First-principles data

Crystal  System  Theory  Remark  Impurity segregation energy with respect to the substitutional position in bulk Cu (negative = attractive) [eV]
Au at the Σ5 symmetric tilt grain boundary on the (310) plane with [001] tilt axis in fcc Cu  one Cu atom replaced by solute per 0.81 nm² of GB, 2.7 Å from the boundary plane  r2SCAN meta-GGA  this method missed its lab check  -0.06